Compound & Symmetry & Theory & Result \\
\hline
Ba₄AuIn₃ & P4/mmm & DFT-r2SCAN & d_NN(Ba–Au) 3.53 angstrom; d_NN(Ba–In) 3.65 angstrom \\
RaPoI & Immm & r2SCAN+rVV10 & shortest Po–Po distance 2.99 angstrom; d_NN(Ra–I) 3.58 angstrom \\
Cu₂CdB₂O₆ & P2₁/c & r2SCAN+U & d_NN(B–O) 1.33 angstrom; d_NN(Cu–O) 1.85 angstrom; d_NN(Cd–O) 2.23 angstrom \\
Cs₂Ba₂NpO₆ & C2/m & r2SCAN+U & d_NN(Np–O) 2.08 angstrom; d_NN(Ba–O) 2.65 angstrom; d_NN(Cs–O) 3.02 angstrom \\
Sr₂Cu₂Sn & C2/c & DFT-r2SCAN & shortest Cu–Cu distance 2.52 angstrom; d_NN(Cu–Sn) 2.81 angstrom; d_NN(Sr–Cu) 3.19 angstrom \\
NaPuGe₂Br₈ & P1̄ & r2SCAN+U & d_NN(Ge–Br) 2.47 angstrom; d_NN(Pu–Br) 2.86 angstrom; d_NN(Na–Br) 2.90 angstrom \\
VRh₄Ir & Cmmm & DFT-r2SCAN & d_NN(V–Rh) 2.63 angstrom; d_NN(Rh–Ir) 2.64 angstrom \\
ZrIrPdGa & F4̄3m & DFT-r2SCAN & d_NN(Ir–Ga) 2.76 angstrom; d_NN(Zr–Ir) 2.76 angstrom; d_NN(Zr–Pd) 2.76 angstrom \\